Calculated properties

compound & case & functional & remark & rate prefactor (300 °C) [s⁻¹] \\
\hline
near-surface Cl out-diffusion in Rh(111) & Cl at 1.8 atoms/nm², initial state the most stable site 2.15–4.3 Å beneath the surface, final state the most stable surface site & rev-vdW-DF2 & not checked against measurements; metastable, as a structure with a displaced host atom lies over 1 eV lower; only for the fall into a nearer minimum, so the whole way out may be far slower; the saddle leads to a state with a displaced host atom & 7.7e+12 \\